Computed values

Within r2SCAN, La1 Rh1 Y1 [P21/c, #14] is found to have a states at the Fermi level of 0.71 per eV per atom.
Ga5 Ni2 Y1 [Immm, #71] was studied in r2SCAN, where its states at the Fermi level equals 0.28 per eV per atom.
Within r2SCAN, B4 Ir1 Y1 [Cmmm, #65] is found to have a states at the Fermi level of 0.18 per eV per atom.
Within r2SCAN+rVV10, La1 Sr4 Te8 Y3 [R-3m, #166] is found to have a states at the Fermi level of 0.43 per eV per atom.
Te1 Y2 Zn1 [R-3m, #166] was studied in r2SCAN+rVV10, where its states at the Fermi level equals 0.63 per eV per atom.
Co1 Fe2 Pt5 [Pbam, #55] was studied in r2SCAN, where its states at the Fermi level equals 0.47 per eV per atom.
Al1 Co1 Hf1 Rh1 [F-43m, #216] was studied in r2SCAN, where its states at the Fermi level equals 0.28 per eV per atom.
Within r2SCAN, SrIn4Ga [Cmcm] is found to have a states at the Fermi level of 0.42 per eV per atom.